Computed values

| Formula | Symmetry | System | Functional | Theoretical smallest direct gap [eV] |
|---|---|---|---|---|
| monoclinic Sn2O3 | No. 12 | biaxial ε∥ = +2%, (001) plane | GW (G₀W₀@PBEsol) | 3.041 |